According to PBE0-D3(BJ)/SMD//B3LYP-D4 with 12 explicit outer waters, [La(H2O)9]³⁺(aq) + HO2⁻(aq) ⇌ [La(HO2)(H2O)7]²⁺(aq) + 2 H2O (ligand, in any protonation state: peroxide) (remark: the same calculation in ωB97M-V/SMD missed its lab check; the method's mean absolute error on like measurements is 2.2 log units) has a log K for binding at 25 °C of 4.3.